{"formula": "cubic EuCu3Fe4O12", "sg": "No. 204", "xc": "r2SCAN+U", "electrons per atom (filled shells, Eu 5d)": 1.1, "band centre from the valence band top (filled shells, Eu 5d) [eV]": -3.38, "electrons per atom (filled shells, Eu 4f)": 6.2, "band centre from the valence band top (filled shells, Eu 4f) [eV]": -1.19, "electrons per atom (filled shells, Cu 3d)": 9.1, "band centre from the valence band top (filled shells, Cu 3d) [eV]": -3.96}
{"formula": "orthorhombic Y3Zn3Ge2", "sg": "No. 63", "xc": "r2SCAN meta-GGA", "interband ε2 (0.5 eV)": 44, "interband ε2 (0.75 eV)": 32, "interband ε2 (1 eV)": 18, "interband ε2 (1.25 eV)": 20, "interband ε2 (1.5 eV)": 20, "interband ε2 (2 eV)": 18}
{"formula": "triclinic TiNbSbO6", "sg": "No. 2", "xc": "r2SCAN meta-GGA", "mean Bader basin volume (Ti) [Å³]": 7.0, "mean Bader basin volume (Nb) [Å³]": 9.1, "mean Bader basin volume (Sb) [Å³]": 18.1, "mean Bader basin volume (O) [Å³]": 12.8}
{"formula": "orthorhombic Y2Ag2Ga3", "sg": "No. 63", "xc": "r2SCAN meta-GGA", "mean Bader basin volume (Y) [Å³]": 16.8, "mean Bader basin volume (Ag) [Å³]": 22.0, "mean Bader basin volume (Ga) [Å³]": 21.9}
{"formula": "monoclinic Sr2Sb2O2Te3", "sg": "No. 12", "xc": "r2SCAN+rVV10", "electrons per atom (filled shells, Sb 5s)": 1.7, "band centre from the valence band top (filled shells, Sb 5s) [eV]": -8.77, "electrons per atom (filled shells, Sb 5p)": 2.3, "band centre from the valence band top (filled shells, Sb 5p) [eV]": -4.51, "electrons per atom (filled shells, O 2p)": 5.2, "band centre from the valence band top (filled shells, O 2p) [eV]": -4.32}
{"formula": "tetragonal RbKSr2Bi2", "sg": "No. 99", "xc": "r2SCAN+rVV10", "energy of formation [eV/atom]": -0.84}
{"formula": "rhombohedral BaMn3(CO3)4", "sg": "No. 155", "xc": "r2SCAN+U", "electron density of states mass [m_e]": 3.1, "effective density of conduction states at 300 K [per cm³]": 1.4e+20, "distance to the next conduction band of its spin [eV]": 0.09, "hole mass [m_e]": 5.6, "hole density of states mass [m_e]": 6.9, "effective density of valence states at 300 K [per cm³]": 4.5e+20}
{"formula": "orthorhombic chromium ditelluride", "sg": "No. 64", "xc": "r2SCAN+rVV10", "log moment slope with log volume": 0.44, "hydrostatic bulk modulus [GPa]": 36.0}